{"compound": "surface-fluorinated rutile-type SnO2(110) with an areal F density of 9.3 nm⁻²", "system": "top Sn atom (originally bonded to 5 O and 1 F) carrying 1 TMEDA (TMEDA = tetramethylethylenediamine), 1.29 nm² slab cell", "method": "r2SCAN+rVV10", "remark": "a state may be metastable; its electronic state is in doubt; sensitive to the slab's thickness", "q_Bader(Sn) [e]": 2.49, "combined Bader charge of the ligands [e]": 0.73, "Sn atom outward displacement [Å]": 0.08, "shortest Sn–surface bond length [Å]": 2.04, "residual coordination number of the Sn atom to the surface": 5}
{"compound": "MgZnSe2", "space_group": "P-4m2", "system": "Sn on Mg's site, an ordered alloy", "method": "r2SCAN+rVV10", "Q_Bader(Sn), q = +2 [e]": 1.32, "Q_Bader(Sn), q = +1 [e]": 1.07, "Q_Bader(Sn), q = 0 [e]": 0.89}